Calculated properties

crystal, case, method, result
aqueous-phase [Cr(C6H5O7)(OH)(H2O)2]−, "octahedral, quartet, ligand bound by 1 alcohol O and 2 carboxyl O, protonated at carboxyl O; ligand, in any protonation state: citrate", ωB97M-V/SMD//B3LYP-D4 with no outer waters, net atomic charge of chromium from intrinsic atomic orbitals 1.48 e; total IAO partial charge on citrate -2.15 e; net charge of the coordinated OH group in the intrinsic atomic orbital basis -0.63 e; average intrinsic atomic orbital (IAO) charge per coordinated water molecule 0.15 e; IAO charge on the most positive H 0.438 e; Cr atomic spin density 2.90
aqueous [Cr(C6H6O7)(H2O)4]⁺, "octahedral, quartet, ligand bound by 1 alcohol O and 1 carboxyl O, protonated at carboxyl O ×2; ligand, in any protonation state: citrate", ωB97M-V/SMD//B3LYP-D4 with no outer waters, net atomic charge of chromium from intrinsic atomic orbitals 1.52 e; total IAO partial charge on citrate -1.10 e; average intrinsic atomic orbital (IAO) charge per coordinated water molecule 0.15 e; IAO charge on the most positive H 0.445 e; Cr atomic spin density 2.91